DFT results

1. 4H-AgI, atomically thin sheet, 3L: DFT-r2SCAN mean electron effective mass 0.29 electron masses